compound & case & method & remark & result \\
\hline
polar dissociation of an isolated Ir(CO)$_{2}$(NO) molecule to Ir(CO)$_{2}$⁻ and NO⁺ by electron impact & - & CCSD(T)//ωB97X-D3(BJ) & not checked against measurements; some of this molecule's thresholds have a large triples correction & thermochemical threshold energy at 0 K 9.16 eV \\
freestanding (111)-oriented monoclinic HfO$_{2}$ (P21/c) thin film with a thickness of 5 cation layers & with 1 NH3 taken up on each face per 49 Å² cell & r2SCAN+rVV10 & not checked against measurements & spacing between cation layers 1 and 2 (counted from the surface, mean of both faces) 2.809 Å; spacing between cation layers 2 and 3 (counted from the surface, mean of both faces) 2.818 Å \\